crystal, symmetry, functional, result
LaCrFeP2, I-4m2, r2SCAN, average Bader volume of La 21.4 Å3; average Bader volume of Cr 10.7 Å3; average Bader volume of Fe 11.9 Å3; average Bader volume of P 20.3 Å3
K2Zr3Cl9, C2/m, r²SCAN+rVV10, average Bader volume of K 21.8 Å3; average Bader volume of Zr 15.7 Å3; average Bader volume of Cl 31.1 Å3
Cu8AgAl4, Pmm2, r2SCAN, average Bader volume of Cu 14.8 Å3; average Bader volume of Ag 20.5 Å3; average Bader volume of Al 8.3 Å3
Ag5Ga4Sn, C2/m, r2SCAN, average Bader volume of Ag 18.2 Å3; average Bader volume of Ga 17.0 Å3; average Bader volume of Sn 23.0 Å3
Na2PtH4, I4/mmm, r2SCAN, average Bader volume of Na 9.3 Å3; average Bader volume of Pt 30.1 Å3; average Bader volume of H 10.3 Å3
LaY2HfN4, P2/m, r2SCAN, average Bader volume of La 17.9 Å3; average Bader volume of Y 13.4 Å3; average Bader volume of Hf 12.0 Å3; average Bader volume of N 15.1 Å3
Sr6NiPt, P-31c, r2SCAN, average Bader volume of Sr 35.0 Å3; average Bader volume of Ni 64.1 Å3; average Bader volume of Pt 61.5 Å3
FeCoRhPt, I-4m2, r2SCAN, average Bader volume of Fe 9.9 Å3; average Bader volume of Co 10.4 Å3; average Bader volume of Rh 15.3 Å3; average Bader volume of Pt 17.8 Å3
anhydrous guanine (C5H5N5O), -, r²SCAN+rVV10, average Bader volume of C 6.4 Å3; average Bader volume of H 3.0 Å3; average Bader volume of O 17.1 Å3; average Bader volume of N 14.4 Å3
CaCr2Al20, Fd-3m, r2SCAN, average Bader volume of Ca 13.0 Å3; average Bader volume of Cr 18.8 Å3; average Bader volume of Al 16.1 Å3
LiYb3Cd2, P-3m1, r2SCAN, average Bader volume of Li 4.2 Å3; average Bader volume of Yb 23.2 Å3; average Bader volume of Cd 42.8 Å3
HfAu6Zn, C2/m, r2SCAN, average Bader volume of Hf 12.6 Å3; average Bader volume of Au 19.0 Å3; average Bader volume of Zn 11.9 Å3
K4CoIr3S8, R-3m, r2SCAN, average Bader volume of K 19.5 Å3; average Bader volume of Co 10.3 Å3; average Bader volume of Ir 16.9 Å3; average Bader volume of S 21.9 Å3
C12H17NO5S, P-1, r²SCAN+rVV10, average Bader volume of C 9.1 Å3; average Bader volume of H 5.7 Å3; average Bader volume of O 16.8 Å3; average Bader volume of N 13.7 Å3; average Bader volume of S 6.9 Å3
Ag5Al2, Immm, r2SCAN, average Bader volume of Ag 18.3 Å3; average Bader volume of Al 12.7 Å3
MgHgO2, C2/c, r2SCAN, average Bader volume of Mg 4.8 Å3; average Bader volume of Hg 19.1 Å3; average Bader volume of O 14.1 Å3